Calculated properties

orthorhombic perovskite LaGaO3 by r²SCAN (remark: doubtful: the cell and its end members may not have kept one structure) → energy of mixing from La2O3 and Ga2O3 in the Pbcn structure -147.4 meV/atom